Calculated properties

LAK on r2SCAN geometries gives an O atom (neighbours In at 2.07 Å (which has 5 O), In at 2.15 Å (6 O), In at 2.17 Å (4 O), In at 2.27 Å (6 O); 2.79 Å from the defect) at an O vacancy (charge +1; the missing O was bonded to 3 In; nearest metals In at 2.0 Å, In at 2.2 Å, In at 2.3 Å, Ga at 3.3 Å and Ga at 3.7 Å) in low-density amorphous structure of InGaZnO$_{4}$ at 4.75 grams per cubic centimetre (remark: a learned potential made the glass; this form is never the stable one in HSE06) a spin-up minus spin-down s-electron count in the atomic PAW sphere of 0.009 electrons and an on-site p spin magnetisation within the PAW radius of 0.079 electrons.